DFT results

NaPd$_{2}$H$_{2}$ [P6/mmm, no. 191] | DFT (r2SCAN) | theoretical VBM–CBM gap 0.0 eV